We ran DFT-HSE06 on intermetallic NbNiCuAl(110) surface (No. 216) (film thickness 4.2 Å) and found that its calculated bandgap is 0.00 eV.
We ran DFT-HSE06 on Cs2CuBrCl6 (I4/mmm) and found that its calculated bandgap is 1.44 eV.
We ran AM05 on intermetallic TiNb2V (No. 216) and found that its calculated bandgap is 0.00 eV.
We ran DFT-HSE06 on intermetallic LaNiGa3 (No. 119) and found that its calculated bandgap is 0.00 eV.
When AuInSe2 (Fmm2) is calculated with DD-RSH-CAM, the calculated bandgap is 2.85 eV.
When intermetallic MoPd7(100) surface (No. 139) (film thickness 3.9 Å) is calculated with r2SCAN+SOC, the calculated bandgap is 0.00 eV.
When intermetallic V5MnRu4(101) surface (No. 123) (film thickness 11.5 Å) is calculated with HSE12s, the calculated bandgap is 0.00 eV.
We ran DFT-HSE06 on the (001) surface of SrPb2F6 (Immm) (12.4 Å film) and found that its calculated bandgap is 5.49 eV.